Q: What does transition-state theory on r2SCAN+rVV10 (no better than guessing on published processes) give for the initial uptake of bis(ethylcyclopentadienyl)ruthenium after the inhibitor chlorotrimethylsilane (100 Pa; a full layer wherever it stays) on pristine TiN(100) compared to amorphous Si3N4 bearing NH2 (4.3 nm⁻²) and NH (4.3 nm⁻²) (precursor gas at 10 Pa) (remark: this method missed its lab check on sticking probabilities; first steps on ideal surfaces, not a film's selectivity; one patch of a glass that a learned potential made; the limits are for a further step that takes 1 s or no time; the slab has a lower form; this approach missed its lab check on selectivity)?
A: The lower-bound estimate of the decadic logarithm of the uptake-rate ratio of TiN(100) to Si3N4 at 250 °C is 13.5, the lower-bound estimate of the decadic logarithm of the uptake-rate ratio of TiN(100) to Si3N4 at 350 °C is 11.4, the upper bound of the log10 uptake-rate ratio of TiN(100) to Si3N4 at 250 °C is 17.7 and the upper bound of the log10 uptake-rate ratio of TiN(100) to Si3N4 at 350 °C is 15.0.